formula	space group	system	theory	remark	largest spin moment on one atom [μB]
SrPuO4	R-3m	(11-20) surface, 7.8 Å film	LDA+U	-	2.728
Rb$_{2}$NiBr$_{5}$ (rubidium nickel bromide)	I4mm	(100) surface plane, t$_{film}$ = 7.4 Å	HISS	-	1.274
MnCoO$_{4}$ (manganese cobalt oxide)	C2/m	2D slab, 1 monolayer	r2SCAN+D3(BJ)	-	2.678
LaCu$_{2}$F$_{6}$ (lanthanum copper fluoride)	C2/m	(110) surface plane, t$_{film}$ = 3.7 Å	HSE06 hybrid DFT	-	0.434
InNH$_{5}$OF$_{4}$	P$\bar{1}$	neutral v$_\text{H}$ center (site 2 of 5), 24-atom simulation cell	r2SCAN meta-GGA	doubtful	0.764
RuInI$_{6}$ (ruthenium indium iodide)	C2	-	DFT-LDA	-	0.590
SnSi$_{11}$ (tin silicide)	C222	neutral v$_\text{Sn}$ center, 48-atom simulation cell	DFT-LDA	-	0.000
MgVI$_{4}$ (magnesium vanadium iodide)	P2/m	2D slab, 1 monolayer	HSE06+D3	-	2.683
BaMg2Sb2	C2/c	Te substituting for Sb, 1 in 16	BLYP	-	0.022
Y$_{3}$MoO$_{6}$ (yttrium molybdenum oxide)	R$\bar{3}$	-	OFR2	-	0.001
Gd2Te3	Pnma	(100) surface, 11.9 Å film	r2SCAN meta-GGA	-	7.079
AgBSe$_{2}$	P1	Sb$_\text{Se}$ center (site 2 of 4), 1 of 16 replaced	r2SCAN meta-GGA	doubtful: differences from other cells or methods may come from unequal k-meshes, smearings or other settings	0.286